Calculated properties

compound, symmetry, case, method, remark, conduction band minimum below the vacuum level [eV], observed
Ga2AlSb3(100) surface, Cmc2_1, 6.5 Å thick film, DFT (PBEsol), -, 4.44, -
ordered Cd0.5Hg0.5Te, P2_1/c, "sheet, number of layers: 2", HSE12, -, 4.11, -
SrMg5P4(11-20) surface, P-3m1, 8.4 Å thick film, DFT-LDA, -, 3.31, -
wurtzite boron phosphide(10-10) surface, P6_3mc, 13.8 Å thick film, DFT-LDA, -, 4.71, -
SrCa2Te3(010) surface, Immm, 6.4 Å thick film, DFT (PBEsol), -, 2.91, -
Ag2PdF4, -, "(010) film, ~9 Å thick, indexed on the ordered crystal's axes, outermost F replaced by Br", r2SCAN meta-GGA, -, 4.61, -
ZrP2O6F2, P-3m1, "sheet, 1 layer", HSE06+D3, -, 3.07, -
ZnB2C8N8, -, "neutral C vacancy (site 2 of 2) in a sheet, 19-atom cell", HSE06 hybrid DFT, doubtful, 4.71, -
hafnium oxide(100) surface, P4_2/nmc, 5.3 Å thick film, r2SCAN meta-GGA, -, 1.83, HfO2 (phase not stated): electron affinity 2.7 eV
ordered Ga0.6Al0.4P0.4Sb0.6(010) surface, Cm, 8.3 Å thick film, HSE06 hybrid DFT, -, 3.85, -
ordered In1.5Al0.5O3(11-20) surface, P-6m2, 5.1 Å thick film, HISS, -, 3.94, -
TiVO4(100) surface, Pmma, 5.7 Å thick film, HSE06 hybrid DFT, doubtful, 4.41, -
Cs2SnCl2I2(100) surface, I4/mmm, 11.1 Å thick film, r2SCAN meta-GGA, -, 2.67, -
Al3PAs2(100) surface, Cmc2_1, 11.9 Å thick film, HSE12, -, 3.57, -
ordered PbSnS0.5Se1.5(110) surface, P4mm, 6.0 Å thick film, HSE06 hybrid DFT, -, 2.87, -
magnesium boron nitride(0001) surface, P6_3/m, 11.2 Å thick film, DFT (PBEsol), -, 2.95, -
protactinium tetrachloride(110) surface, I4_1/amd, 8.8 Å thick film, r2SCAN meta-GGA, -, 5.80, -
scheelite-type CaMoO4, I41/a, "(001) surface, 11.3 Å film", r2SCAN+rVV10, -, 4.02, -
BaPdO3(010) surface, C2/m, 5.6 Å thick film, r2SCAN meta-GGA, -, 3.12, -
diphosphorus trisulfide, Pmn2_1, "sheet, number of layers: 3", r2SCAN+D3(BJ), -, 3.68, -
FrLuS2, -, "(11-20) film, ~8 Å thick, indexed on the ordered crystal's axes, outermost Fr replaced by K", HSE06 hybrid DFT, -, 1.94, -
In3Ga2P5, C2, "(100) surface, 9.0 Å film", DFT-LDA, -, 3.66, -
Pt4S2Se3Te3, -, sheet, rev-vdW-DF2, doubtful, 4.17, -
ZrS2I2, -, "Cl_I in a sheet, 1 of 12 replaced", r2SCAN meta-GGA, -, 4.59, -
ScGeBiTe4, R3m, "sheet, number of layers: 1", HSE06 hybrid DFT, doubtful, 4.79, -
RbCrVCl6(11-20) surface, P312, 12.4 Å thick film, r2SCAN+rVV10, -, 5.15, -
ordered CdS0.6Se0.2Te0.2(010) surface, Imm2, 6.4 Å thick film, HISS, -, 3.71, -
ordered Mg0.25Cd0.5Zn0.25O(010) surface, C2/m, 6.3 Å thick film, r2SCAN meta-GGA, -, 4.48, -
MgCdS2, -, "(010) film, about 13 Å thick, with Zn for the outermost Mg", HSE06 hybrid DFT, -, 4.61, -
pyrite-type GeN2(001) surface, Pa-3, 7.0 Å thick film, DFT-LDA, -, 4.22, -
SnZnGe2O6(010) surface, C2/c, 10.2 Å thick film, r2SCAN meta-GGA, -, 3.73, -
Co2Ge3O8(100) surface, C2/m, 14.3 Å thick film, r2SCAN meta-GGA, -, 3.87, -